Calculated properties

MoFe4Ni in F-43m by r2SCAN => average Bader volume of Mo 15.0 Å^3, average Bader volume of Fe 11.2 Å^3, average Bader volume of Ni 12.7 Å^3